Calculated properties

r²SCAN predicts that interstitial H in amorphous In-Nb oxide (In:Nb = 5:1) (remark: a learned potential made the glass; not checked against measurements) has a σ over sites of the lowest single-hop barrier, proton hopping to another O, charge +1 of 0.30 eV.
HSE06 (relaxed in HSE06) predicts that O vacancy in amorphous In–Hf–O with a cation ratio In:Hf of 5:1 (remark: a learned potential made the glass; not checked against measurements) has an inter-site standard deviation of the lowest single-step vacancy migration energy, charge +2 of 0.32 eV.
HSE06 gives interstitial H in amorphous Ga-Sn oxide (Ga:Sn = 1:1) (remark: a learned potential made the glass; not checked against measurements) a σ over sites of the lowest single-hop barrier, proton hopping to another O, charge +1 of 0.26 eV.
HSE06 (relaxed in HSE06) predicts that F interstitial in 2:2:1 (In:Ga:Zn) amorphous In-Ga-Zn oxide (remark: a learned potential made the glass; not checked against measurements; a lower hop is often missed; one hop doesn't show how mobile it is) has a SD of the lowest hop barrier over sites, F hopping at charge -1 of 0.48 eV.
r²SCAN predicts that O interstitial defect in a low-density amorphous InGaZnO4 network (5.53 g cm⁻³) (remark: a learned potential made the glass; not checked against measurements; it may sooner change its charge at some sites; a lower hop is often missed) has a standard deviation over sites of the lowest single-hop barrier (charge -2, the spare oxide ion moves on) of 0.33 eV.
HSE06 gives an O vacancy in amorphous In-Ga-Mg oxide (In:Ga:Mg = 1:1:1) (remark: a learned potential made the glass; not checked against measurements) an inter-site standard deviation of the lowest single-step vacancy migration energy, charge +2 of 0.32 eV.
HISS gives H interstitial in 3:1:2 (In:Mg:Zn) amorphous In-Mg-Zn oxide (remark: a learned potential made the glass; not checked against measurements) a σ over sites of the lowest single-hop barrier, proton hopping to another O, charge +1 of 0.22 eV.